DFT results

MACE-MPA-0 (machine-learned potential) predicts that Sn substituting for Ga in La2InGa [P4/mmm] (1 in 8) has a substitution energy of -0.19 eV.
PET-OMat-S (machine-learned potential) predicts that barium-site lanthanum in Ba$_{2}$TiRuO$_{6}$ (barium titanium ruthenium oxide) [I4/mmm] (substituted fraction x = 1/6) has a substitution energy of -1.91 eV.
N12 gives Mo substituting for Cd in Cu2CdSnTe4 [I-42m] (1 in 4) (remark: doubtful: it includes the strain energy of another functional's geometry) a substitution energy of 2.50 eV.
DFT-LDA gives germanium-site silicon (site 2 of 5) in Sn$_{2}$Ge$_{5}$ (tin germanide) [P$\bar{1}$] (substituted fraction x = 1/20) a substitution energy of 0.09 eV.
PET-OMAD-S (machine-learned potential) gives carbon-site nitrogen in Ti$_{2}$GaC (titanium gallium carbide) [R3m] (substituted fraction x = 1/7) a substitution energy of -2.26 eV.
MS1 gives Cl substituting for F (site 2 of 4) in BaBr2F8 [I-4] (1 in 32) (remark: doubtful: it includes the strain energy of another functional's geometry) a substitution energy of 1.84 eV.
HSE predicts that niobium-site zirconium in intermetallic Nb$_{2}$Ga$_{3}$Al$_{3}$ [P$\bar{4}$m2] (substituted fraction x = 1/8) (remark: doubtful: it includes the strain energy of another functional's geometry) has a substitution energy of -0.16 eV.
r2SCAN+rVV10 predicts that silicon-site antimony (site 2 of 2) in Mg$_{3}$Y$_{2}$Si$_{3}$N$_{8}$ [Pm] (substituted fraction x = 1/6) (remark: doubtful: it includes the strain energy of another functional's geometry) has a substitution energy of 5.71 eV.
GGA-PBEsol predicts that scandium-site cobalt in YScO$_{3}$ (yttrium scandium oxide) [Pnma] (substituted fraction x = 1/8) has a substitution energy of 6.78 eV.
GGA-PBEsol gives Sr substituting for Ba in BaPdAuGe2 [Cmme] (1 in 6) a substitution energy of -0.06 eV.
r²SCAN predicts that cobalt-site manganese in intermetallic YbCo$_{2}$ [Fd$\bar{3}$m] (substituted fraction x = 1/16) (remark: doubtful: it includes the strain energy of another functional's geometry) has a substitution energy of 0.00 eV.
PET-OMat-S (machine-learned potential) predicts that Cu substituting for Pt in ZrPtSi [P63mc] (1 in 12) has a substitution energy of 1.42 eV.